First-principles data

We ran r²SCAN on crystalline Ti3Hf on amorphous Al2O3 with 7 O/nm² between them (remark: a learned potential made the glass; this method failed its lab check) and found that its eWF is 3.459 eV.
We ran r²SCAN on the a-HfO2/CdTc interface (remark: a learned potential made the glass; this method failed a lab check: effective work function on HfO₂) and found that its eWF is 3.766 eV.
We ran r²SCAN on Be3Zr on amorphous ZrO2 (remark: a learned potential made the glass; this method failed a lab check: effective work function on HfO₂) and found that its eWF is 3.727 eV.
When the a-HfO2/largely disordered CuZr interface, interfacial oxygen 7 nm⁻² is calculated with r²SCAN (remark: a learned potential made the glass; this method failed its lab check), the eWF is 3.785 eV.
When the a-Al2O3/Sr3Ca interface is calculated with r²SCAN (remark: a learned potential made the glass; this method failed a lab check: effective work function on HfO₂), the eWF is 3.196 eV.
We ran r²SCAN on the a-HfO2/Y3Si interface (remark: a learned potential made the glass; this method failed a lab check: effective work function on HfO₂) and found that its eWF is 3.291 eV.
When the a-HfO2/MoTa interface is calculated with r²SCAN (remark: a learned potential made the glass; this method failed a lab check: effective work function on HfO₂), the eWF is 3.783 eV.
We ran r²SCAN on the a-HfO2/Nb3Cu interface (remark: a learned potential made the glass; this method failed a lab check: effective work function on HfO₂) and found that its eWF is 3.762 eV.
When the a-Al2O3/largely disordered CaNi interface, interfacial oxygen 7 nm⁻² is calculated with r²SCAN (remark: a learned potential made the glass; this method failed its lab check), the eWF is 2.886 eV.
When the a-Al2O3/MgNi interface is calculated with r²SCAN (remark: a learned potential made the glass; this method failed a lab check: effective work function on HfO₂), the eWF is 3.394 eV.
We ran r²SCAN on largely disordered PtTi on amorphous HfO2 with 4.5 O/nm² between them (remark: a learned potential made the glass; this method failed its lab check) and found that its eWF is 4.096 eV.
We ran r²SCAN on the a-Al2O3/Al3Re interface (remark: a learned potential made the glass; this method failed a lab check: effective work function on HfO₂) and found that its eWF is 3.576 eV.
When AgZn on amorphous Al2O3 is calculated with r²SCAN (remark: a learned potential made the glass; this method failed a lab check: effective work function on HfO₂), the eWF is 3.932 eV.
When CaRu on amorphous HfO2 is calculated with r²SCAN (remark: a learned potential made the glass; this method failed a lab check: effective work function on HfO₂), the eWF is 3.317 eV.
We ran r²SCAN on the a-ZrO2/crystalline V interface, interfacial oxygen 4.5 nm⁻² (remark: a learned potential made the glass; this method failed its lab check) and found that its eWF is 3.748 eV.
We ran r²SCAN on largely disordered IrLu on amorphous Al2O3 with 2 O/nm² between them (remark: a learned potential made the glass; this method failed its lab check) and found that its eWF is 3.488 eV.
When the a-Al2O3/Mn3Co interface is calculated with r²SCAN (remark: a learned potential made the glass; this method failed a lab check: effective work function on HfO₂), the eWF is 4.335 eV.
When the a-ZrO2/Nb3In interface is calculated with r²SCAN (remark: a learned potential made the glass; this method failed a lab check: effective work function on HfO₂), the eWF is 3.990 eV.
We ran r²SCAN on Cu on amorphous SiO2 (remark: a learned potential made the glass) and found that its eWF is 4.165 eV, its workfunction of the detached gate metal is 4.370 eV and its W_sep (unrelaxed) is 0.591 J/m².
We ran r²SCAN on the a-HfO2/crystalline NbTc interface (remark: a learned potential made the glass; this method failed its lab check) and found that its eWF is 3.961 eV.
We ran r²SCAN on crystalline Nb3Al on amorphous HfO2 with 4.5 O/nm² between them (remark: a learned potential made the glass; this method failed its lab check) and found that its eWF is 3.939 eV.